DFT results

* adsorbate-free Ru (0001) facet, surface Ru atom (bonded to 9 Ru, and to C of the adsorbate; level with the adsorbate-free surface's top heavy atom) beside intact adsorbed (benzene)(1,3-cyclohexadiene)ruthenium, 0.99 nm⁻² coverage: PBEsol ΔSCF on r2SCAN+rVV10 geometries (remark: its lab check passed, but had no case like this; partly dissociated, with a bond stretched by over 18%; at best metastable, as a reacted form is lower) core-level Ru 3d5/2 binding energy (from the Fermi level, calibrated to one measured line) 279.70 eV, core-level Ru 3d5/2 binding-energy shift (relative to the substrate's own line) -0.29 eV
* clean (110) surface of RuAl, surface Ru atom (bonded to 6 Al and 4 Ru, and to Zn of the adsorbate; level with the adsorbate-free surface's top heavy atom; one of 2 alike) beside reacted ZnMe2 (split into CH3Zn (on Ru) and CH3 (on Al and Ru)), 1.00 nm⁻² coverage: PBEsol ΔSCF on r2SCAN+rVV10 geometries (remark: its lab check passed, but had no case like this; its calibration, in a metal, may not carry over; other products may be lower) core-level Ru 3d5/2 binding energy (from the Fermi level, calibrated to one measured line) 278.59 eV